r²SCAN on HSE06 geometries run on 4H-silicon carbide, chromium-on-silicon substitution, 4H polytype, charge -2, spin 2, on the quasi-cubic site of Si, about C3v symmetry, nucleus: Si with 4 C at 1.83 to 1.91 Å, 3.07 Å from the atom with the most spin, mean of 3 alike (remark: the isotropic part lacks core polarization) finished: isotropic hyperfine constant a(²⁹Si) = -6.75 MHz, ²⁹Si anisotropic hyperfine parameter b (with A∥ = a + 2b) = -0.66 MHz
r²SCAN+rVV10 run on bare monoclinic HfO2(001), etch step SOCl2(g) → Cl (on 2 Hf) + SOCl (on 2 Hf and 1 O) (SOCl2 breaking its S-Cl bond), 1.06 nm² cell (remark: not checked against measurements; no saddle was found; the barrier from the intact adsorbed state is unknown; the surface is metastable, as it has a lower form) finished: energy barrier from the start of the reaction path = 0.00 eV
harmonic transition-state theory on r²SCAN+rVV10//rev-vdW-DF2 run on surface reaction SiCl(CH3)2_ads → Si(CH3)2_ads + Cl_ads on single-crystal Co(0001) (remark: the same calculation in rev-vdW-DF2 missed its lab check on barriers) finished: log₁₀ of the forward rate constant kf (s⁻¹) at 200 °C = 12.6, log₁₀ of the forward rate constant kf (s⁻¹) at 300 °C = 12.6, log₁₀ of the forward rate constant kf (s⁻¹) at 400 °C = 12.5, log10 of the reverse rate constant in s⁻¹ at 300 °C, per site at unit coverages = 7.7
r²SCAN on r²SCAN+rVV10 geometries run on a free-standing (001) film of 6 cation layers cut from polar orthorhombic (Pca21) HfO2, polar axis c, 1×2 cell, with 2 × (OH⁻ added on the positive face and H⁺ added on the negative face), doped with 1 Nb for Hf and 1 N for O per 52 Å² cell, dopants in the outermost cation layer at the polarization's positive face (remark: the same calculation in r2SCAN+rVV10 missed its lab check; includes a lasting rearrangement of the host) finished: segregation energy from the film's middle (negative if favorable) = -1.262 eV per Nb
DFT-PBEsol run on In_4/W2N(001), tetragonal β-Mo2N prototype, unterminated, lowest heaped or upright form (remark: the surface is metastable, as it has a lower form) finished: d_min(In-In) in the cluster = 2.83 Å, shortest distance to a surface N atom = 2.43 Å, total Bader charge of the cluster = 0.10 e, net Hirshfeld spin moment of the cluster = 0.0 μB, adhesion energy relative to the free cluster frozen in its supported geometry (positive = bound) = 8.17 eV
harmonic transition-state theory on RPBE//rev-vdW-DF2 run on reaction TiCpCl* → Ti(Cp)* + Cl* on Si-terminated C49-TiSi2(021) (axes a < c < b) (remark: the saddle has no imaginary mode on a rigid slab; the surface itself rearranges; the barrier may be far too high, as the path may not begin at the reactant's lowest pose) finished: log10 of the reverse rate constant in s⁻¹ at 300 °C, per site at unit coverages = 3.9
PBE0-D3(BJ)//ωB97X-D3(BJ) run on gas-phase dissociative ionization e⁻ + SiCl3(OSiMe3) → SiCl2(OSiMe3) + Cl⁺ + 2 e⁻ (remark: not checked against measurements) finished: minimum energy thermochemically required for the reaction at 0 K = 17.68 eV
DFT-r2SCAN run on added magnesium atom in amorphous SiO2 of low density, charge +2, mean over cells (remark: the glass is a bond-switching model) finished: Bader net charge qB of Mg at the initial site of the migration path = 1.79 e, initial-state total magnetic moment for migration = 0 μB, dNN(Mg) in the initial state of migration = 2.03 Å, E_strain of the glass (initial state of migration) = 2.02 eV
LAK on r²SCAN geometries run on InGaZnO4 in a low-density amorphous state at 5.53 g/cm³, O atom (bonded to 1 Ga and 2 Zn; 3.42 Å from the defect) at interstitial H (charge +1; as a hydroxyl; nearest metals In at 2.6 Å, Zn at 2.7 Å, In at 2.8 Å, Ga at 3.0 Å and In at 3.1 Å) (remark: such values missed their lab check; a learned potential made the glass) finished: ¹⁷O quadrupole coupling constant (C_Q) = 3.51 MHz
rev-vdW-DF2 run on Si-terminated TiSi(210) slab with SiICH3 adsorbed (bulk axes b < c < a) (remark: some starts fell apart, so it may be short-lived) finished: nearest-neighbour distance from adsorbate Si to surface Si = 2.45 Å, minimum bond length from adsorbed-species silicon to surface titanium = 2.47 Å, minimum bond length from adsorbed-species iodine to surface titanium = 2.85 Å, intra-adsorbate C–H bond length = 1.10 Å, intra-adsorbate C–Si bond length = 1.90 Å, intra-adsorbate Si–I bond length = 2.70 Å
HSE06 ΔSCF on r²SCAN+rVV10 geometries run on OH-terminated α-cristobalite SiO2(101) bearing 4.9 single Si–OH groups per square nanometer, C atom (in C6H18HfN3OZn; bonded to 3 H and N; one of 6 alike) of the adsorbed product of the step Zn-O-H* + Hf(NMe2)4 → Zn-O-Hf(NMe2)3* + HNMe2 (earlier: ZnMe2 binds at O-H and loses Me as CH4, then H2O replaces the grafted group's Me with OH, releasing CH4), coverage 0.61 per nm² (remark: not checked against measurements; the product may have lower forms) finished: C 1s ΔBE (ref.: C bound to 3 H and 1 N in gaseous Hf[N(CH3)2]4) = 0.59 eV
PBEsol on HSE06 geometries run on sapphire (alumina), oxygen self-interstitial adjacent to an oxygen self-interstitial, charge -1, spin 1/2, about C1 symmetry, nucleus: O with 3 Al at 1.80 to 1.86 Å, 2.19 Å from the atom with the most spin (remark: this charge is never the stable one) finished: ¹⁷O isotropic hyperfine coupling constant = -13.5 MHz, anisotropic ¹⁷O hyperfine coupling constant b (A∥ = a + 2b) = -12.9 MHz, nuclear quadrupole coupling constant of ¹⁷O = 3.27 MHz, Voronoi spin population of the atom = 0.074 electrons
r²SCAN+rVV10 run on atomic Cl adsorbed on InP(100)-(2×2), ending in P dimers with one H each, coverage 0.72 per nm² (remark: a self-trapped state could be lower; the gap nearly closes, so it's sensitive to the cell and method) finished: slab deformation energy = 0.50 eV, interaction term of the adsorption energy, with adsorbate and surface in their deformed geometries = -2.91 eV, non-local dispersion part of the adsorption energy = -0.14 eV, ΔE_ZPE on adsorption = 0.02 eV, maximum adsorbate vibrational wavenumber (harmonic approximation) = 188 1/cm
LAK on r²SCAN geometries run on amorphous In-Zn mixed oxide with a molar In-to-Zn ratio of 5:1, In atom (bonded to 5 O; 3.84 Å from the defect) at an O vacancy (charge +2; the missing O was bonded to 3 In; nearest metals In at 2.0 Å, In at 2.3 Å, In at 2.7 Å, In at 3.2 Å and In at 3.3 Å) (remark: such values missed their lab check, which had only other elements; a learned potential made the glass) finished: C_Q (e²qQ/h) of ¹¹⁵In = -352 MHz
r²SCAN ΔSCF on HSE06 geometries run on bilayer of a-HfO2 on top of a-In2O3, Hf atom (bonded to 5 O at 1.95 to 2.18 Å; 3.2 Å into the amorphous HfO2 from the interface) in a stack (remark: atoms' shifts narrowly missed their lab check; one small model of the interface; the frozen core made Hf's shifts 21% too large in test molecules) finished: ΔBE(Hf 4f) vs. the amorphous HfO2 interior mean = 0.24 eV
RPBE ΔSCF on r²SCAN+rVV10 geometries run on bare Ru(0001) slab, C atom (bonded to 3 H and C) of intact adsorbed acetylacetone (enol), coverage 0.99 per nm² (remark: not checked against measurements) finished: core-level C 1s binding-energy shift (relative to C bonded to 3 H and C in gaseous Hacac, 1.49 Å from its heavy neighbour, after adding the adsorbate-free surface's work function) = -1.47 eV
ωB97M-V/SMD//B3LYP-D4 run on aqueous cleavage of the Si-N bond of Si(NH2)3-N(SiH3)2 (a cluster model of silicon nitride) by H2O2 (keeping its O-O bond), 3 further explicit waters, etchant at 1 mol/L (remark: this method missed its lab check) finished: Gibbs free energy of the reactant complex relative to the separated reactants at 25 °C = 16.3 kJ/mol, Gibbs free energy change from the separated reactants to the product complex at 25 °C = -19.4 kJ/mol
r²SCAN+rVV10 run on SiMeCl3 adsorbed on bare Si(100), with buckled dimers (p(2×2)), coverage 0.85 per nm², intact (remark: at best metastable, as a reacted form is lower in r2SCAN+rVV10) finished: slab deformation energy = 0.01 eV, molecular deformation energy on adsorption = 0.01 eV, interaction term of the adsorption energy, with adsorbate and surface in their deformed geometries = -0.50 eV, non-local dispersion part of the adsorption energy = -0.31 eV
binary-encounter-Bethe (BEB) theory on Hartree-Fock orbitals with an ωB97M-V threshold run on gaseous Al(vinyl)3, name: trivinylaluminium (remark: not checked against measurements) finished: total cross section for ionization by electron impact at 10 eV = 0.0366 Å², total cross section for ionization by electron impact at 12 eV = 1.08 Å², total cross section for ionization by electron impact at 15 eV = 3.17 Å², total cross section for ionization by electron impact at 20 eV = 6.98 Å², total cross section for ionization by electron impact at 30 eV = 12.5 Å², total cross section for ionization by electron impact at 50 eV = 16.8 Å²
transition-state theory on optB88-vdW//r²SCAN+rVV10 run on Cu2O(100) with a bridging OH density of 5.6 nm⁻², as a model of the native oxide on Cu, tricarbonyl(trimethylenemethane)ruthenium adsorbed on a full inhibitor layer of acetylacetone (enol) (bound by Hacac + OH* → C5H7O2* + H2O; 2.8 per nm²), 1.43 nm² cell, gas at 10 Pa (remark: not checked against measurements; with estimated vibrations) finished: base-10 logarithm of the equilibrium fractional coverage of the intact adsorbate at 250 °C, without reactions = -9.1
PBE0-D3(BJ)//ωB97X-D3(BJ) run on homogeneous gas reaction RhCl3 + H → RhCl2 + HCl (abstraction by H) (remark: the same calculation in ωB97M-V missed its lab check on activation energies; a ground state's spin is unsure) finished: enthalpy of activation at 298 K relative to the separated reactants on the quartet path = -175.7 kJ/mol
ωB97M-V//r²SCAN+rVV10 run on adsorbate-free β-Ga2O3(010), reaction GaCl3(NH3)* + NH3(g) → GaCl3(NH3)2* at a top Ga atom (originally bonded to 3 O), 1.37 nm² cell (remark: not checked against measurements; a state may be metastable; the surface is metastable, as it has a lower form) finished: ligand uptake energy (negative = exothermic) = -0.99 eV
HSE06 on r²SCAN+rVV10 geometries run on planar-constrained hexagonal h-Al0.83Sc0.17N with 8.33% of the cations replaced by Ga, stress-free, one quasi-random Al36Sc8Ga4N48 cell (remark: not checked against measurements) finished: energy above the wurtzite phase = 170.5 meV per formula unit
DFT-PBEsol run on Pd5AgP in P4/mmm (remark: not checked against measurements) finished: total Fermi surface area, summed over both spins = 25.5 Å⁻², vF (Fermi-surface average) = 6.17 ×10⁵ m/s, g(EF), electronic density of states per atom at the Fermi level = 0.432 states/(eV atom)